Calculated properties

When O incorporated on the As sublattice paired with O incorporated on the As sublattice in AlAs (charge +2, C2v symmetry, local vibrational mode: the 3rd highest of 10 found about its light atoms, shared by the defect's O and O) is calculated with r²SCAN (remark: further local modes may be missing), the angle between ⟨110⟩ and the displacement of the other of the two O atoms in the defect is 14 deg.